Computed values

When MgO8Ti4 [F-43m] is calculated with PBEsol+DMFT at 600 K, the magnetic ions' share of the states at the poorer edge of the gap by DMFT, taken as 0 if there is no gap or a wide band sets it is 0.00 %. When Ag2MgSiS4 [I-42m] is calculated with r2SCAN+rVV10, the formation energy is -0.75 eV/atom. We ran r2SCAN meta-GGA on Co3Ge2Mn [P-3m1] and found that its largest atomic moment is 3.29 μB, its magnetisation is 1.01 T, its size of the spin polarisation at Fermi level is 57 % and its lead of parallel spins over the best other order is 57.5 meV per magnetic atom. When Pb5ZrTi4O15 [P4] is calculated with r2SCAN+rVV10, the bulk modulus is 106 GPa. When AlSiCN [P3m1] is calculated with derived from diffusion Monte Carlo on cohesion (with LDA's fixed nodes) and from the RPA on formation and cohesion (on r2SCAN's orbitals), the shortfall of the RPA's cohesive energy is 0.29 eV per atom. When CoGe2Y [Cmcm] is calculated with r2SCAN meta-GGA, the shear modulus is 45 GPa and the Young's modulus is 120 GPa. We ran diffusion Monte Carlo on cohesion (with LDA's fixed nodes) on Al2SiO4F2 [Pnma] and found that its cohesive energy by diffusion Monte Carlo is 6.20 eV per atom. When Cu2S2Sr [P-3m1] is calculated with r2SCAN meta-GGA, the net magnetic moment is 0.00 μB/atom.